DFT results

Compound  System  Theory  Remark  Result
amorphous In-Ga-Zn-O (In:Ga:Zn = 1:3:6)  O atom (bonded to 1 Ga and 3 Zn; to 1 Ga and 2 Zn without the defect; 3.49 Å from the defect) at interstitial H (charge +1; as a hydroxyl; nearest metals Zn at 2.4 Å, Ga at 2.4 Å, Ga at 2.5 Å, Ga at 2.5 Å and Zn at 2.6 Å)  LAK on r2SCAN geometries  such values missed their lab check; a learned potential made the glass; includes a lasting rearrangement of the glass; the sign means little, as η is near 1  C_Q (e²qQ/h) of ¹⁷O -3.33 MHz
amorphous InGaZnO4 (cooled at 270 K/ps)  O atom (bonded to 1 In, 1 Ga and 1 Zn at 1.82 to 2.10 Å), defect-free, quenched sample 2  DFT-r2SCAN  such values missed their lab check; a learned potential made the glass  C_Q (e²qQ/h) of ¹⁷O 5.74 MHz; quadrupolar asymmetry parameter ηQ 0.76
amorphous In-Ga-Zn-O (In:Ga:Zn = 1:2:1)  O atom (bonded to 2 Ga and 1 Zn; 2.84 Å from the defect) at an O vacancy (charge 0; the missing O was bonded to 1 In, 2 Ga and 1 Zn; nearest metals In at 1.4 Å, Ga at 1.8 Å, Zn at 2.5 Å, Ga at 2.5 Å and Ga at 3.5 Å)  DFT-r2SCAN  such values missed their lab check; a learned potential made the glass  C_Q (e²qQ/h) of ¹⁷O 5.29 MHz; quadrupolar asymmetry parameter ηQ 0.44
amorphous Ga2O3  O atom (bonded to 3 Ga; 3.47 Å from the defect) at interstitial H (charge -1; as a hydroxyl; nearest metals Ga at 2.6 Å, Ga at 2.6 Å, Ga at 2.8 Å, Ga at 2.8 Å and Ga at 2.9 Å)  LAK on r2SCAN geometries  such values missed their lab check; a learned potential made the glass; metals trap two of the electrons, and in HSE06 such forms are almost never as stable as charge +1  C_Q (e²qQ/h) of ¹⁷O 5.45 MHz
amorphous In-Ga-Zn-O (In:Ga:Zn = 4:2:3)  O atom (bonded to 2 In, 1 Ga and 1 Zn; 2.77 Å from the defect) at an O vacancy holding two H (charge +2; as one H on metal and a hydroxyl; the missing O was bonded to 3 In; nearest metals In at 2.0 Å, In at 2.2 Å, In at 2.2 Å, Ga at 3.0 Å and Zn at 3.1 Å)  LAK on r2SCAN geometries  such values missed their lab check; a learned potential made the glass  C_Q (e²qQ/h) of ¹⁷O -2.47 MHz
glassy In₂O₃  O atom (bonded to 4 In at 2.11 to 2.23 Å), sample 2, generated by quenching, no defect introduced  LAK on r2SCAN geometries  such values missed their lab check; a learned potential made the glass  C_Q (e²qQ/h) of ¹⁷O -2.20 MHz
amorphous In-Ga-Zn oxide (In:Ga:Zn = 1:4:1)  O atom (bonded to 3 Ga; 2.97 Å from the defect) at interstitial H (charge +1; as a hydroxyl; nearest metals Ga at 2.4 Å, Ga at 2.6 Å, In at 2.6 Å, Ga at 2.8 Å and Ga at 2.9 Å)  HSE06 on r2SCAN geometries  such values missed their lab check; a learned potential made the glass; includes a lasting rearrangement of the glass  C_Q (e²qQ/h) of ¹⁷O 4.90 MHz
amorphous indium-zinc oxide (1:3 In:Zn)  O atom (bonded to 1 In and 3 Zn; 2.22 Å from the defect) at interstitial H (charge +1; as a hydroxyl; nearest metals Zn at 2.3 Å, Zn at 2.4 Å, Zn at 2.5 Å, Zn at 2.6 Å and Zn at 2.7 Å)  DFT-r2SCAN  such values missed their lab check; a learned potential made the glass; the sign means little, as η is near 1  C_Q (e²qQ/h) of ¹⁷O -3.51 MHz; quadrupolar asymmetry parameter ηQ 0.97
amorphous In-Ga-Zn-O (In:Ga:Zn = 3:1:2)  O atom (bonded to 4 In at 2.10 to 2.40 Å), sample 7, generated by quenching, no defect introduced  LAK on r2SCAN geometries  such values missed their lab check; a learned potential made the glass  C_Q (e²qQ/h) of ¹⁷O -1.65 MHz
amorphous In-Ga-Zn-O (In:Ga:Zn = 1:1:4)  O atom (bonded to 1 In, 1 Ga and 2 Zn at 1.84 to 2.37 Å), sample 2, generated by quenching, no defect introduced  r2SCAN with semicore states  such values missed their lab check; a learned potential made the glass  C_Q (e²qQ/h) of ¹⁷O 3.11 MHz
amorphous In-Ga-Zn-O (In:Ga:Zn = 5:1:3)  O atom (bonded to 3 In; 2.65 Å from the defect) at an O vacancy (charge +2; the missing O was bonded to 1 Ga and 2 Zn; nearest metals Zn at 2.4 Å, Zn at 2.5 Å, Ga at 2.7 Å, In at 2.9 Å and Ga at 3.4 Å)  LAK on r2SCAN geometries  such values missed their lab check; a learned potential made the glass  C_Q (e²qQ/h) of ¹⁷O 4.66 MHz
amorphous gallium-zinc oxide (1:2 Ga:Zn)  O atom (bonded to 1 Ga and 2 Zn; to 1 Ga and 3 Zn without the defect; 3.48 Å from the defect) at interstitial H (charge -1; as a hydroxyl; nearest metals Ga at 2.3 Å, Zn at 2.3 Å, Zn at 2.4 Å, Zn at 2.6 Å and Zn at 2.7 Å)  DFT-r2SCAN  such values missed their lab check; a learned potential made the glass; metals trap two of the electrons, and in HSE06 such forms are almost never as stable as charge +1; includes a lasting rearrangement of the glass  C_Q (e²qQ/h) of ¹⁷O 4.93 MHz; quadrupolar asymmetry parameter ηQ 0.65